Computed values

gold (001) surface (I4/mmm), 8.6 Å film by GGA-PBE (remark: doubtful: it includes the strain energy of another functional's geometry) => γ<sub>surf</sub> 1.0 J/m^2; vs experiment: Au (fcc, Fm-3m): mean surface energy = 1.4 J/m² (solid surface tension)
zinc blende boron antimonide (110) surface, 7.5 Å film by GGA-PBE => γ<sub>surf</sub> 1.2 J/m^2
B20 AlPt (001) surface (P2<sub>1</sub>3), 7.4 Å film by PET-OMAD-S (machine-learned potential) => γ<sub>surf</sub> 1.6 J/m^2
beta-iron monoboride (001) surface (Pnma), 4.0 Å film by LDA (remark: doubtful: it includes the strain energy of another functional's geometry) => γ<sub>surf</sub> 3.6 J/m^2
ClLi<sub>4</sub>N (11-20) surface (R-3m), 5.4 Å film by r²SCAN (remark: doubtful: it includes the strain energy of another functional's geometry) => γ<sub>surf</sub> 0.6 J/m^2
roquesite (copper indium sulfide), (110) facet, 7.9 Å film by revPBE (remark: doubtful: it includes the strain energy of another functional's geometry) => γ<sub>surf</sub> 0.3 J/m^2
ordered Hf<sub>0.5</sub>Ti<sub>0.5</sub>O<sub>2</sub> (010) surface (P2<sub>1</sub>/m), 7.3 Å film by SevenNet-l3i5 (machine-learned potential) => γ<sub>surf</sub> 0.6 J/m^2
corundum-type gallium oxide (0001) surface, 6.7 Å film by GGA-PBEsol => γ<sub>surf</sub> 1.0 J/m^2